crystal  system  functional  remark  result
AlN(0001), with NH2 on three in four of the top Al atoms and NH3 on the rest, carrying the product of Mo(CO)6 → Mo(CO)5* + CO  reaction Mo(CO)5* + H2 → Mo(CO)5(H2) (which leaves the surface), A = 1.00 nm² per cell  r2SCAN+rVV10  the polar slab has an unscreened field  dTS(Mo–H) of the bond formed in the reaction 2.99 Å; Mo–N separation at the saddle point for the bond that breaks 3.64 Å; lower bound on the imaginary frequency of the transition state 86 cm⁻¹; zero-point correction to the activation energy measured from the separated reactants 0.06 eV
β-Si3N4(0001) with 6.0 OH and 6.0 NH per nm², carrying the product of Mo(CO)6 → Mo(CO)5* + CO  reaction Mo(CO)5* + H2 → Mo(CO)4(H2)* + CO, A = 1.50 nm² per cell  r2SCAN+rVV10  the slab has a lower form  dTS(Mo–H) of the bond formed in the reaction 3.11 Å; Mo–C separation at the saddle point for the bond that breaks 3.37 Å; lower bound on the imaginary frequency of the transition state 83 cm⁻¹
hydroxylated monoclinic ZrO2(-111), with 4.5 bridging OH per nm², carrying the product of Mo(CO)6 → Mo(CO)5* + CO  reaction Mo(CO)5* + H2 → Mo(CO)5(H2) (which leaves the surface), A = 1.33 nm² per cell  r2SCAN+rVV10  -  dTS(Mo–H) of the bond formed in the reaction 2.49 Å; Mo–O separation at the saddle point for the bond that breaks 2.97 Å; lower bound on the imaginary frequency of the transition state 207 cm⁻¹; zero-point correction to the activation energy measured from the separated reactants 0.08 eV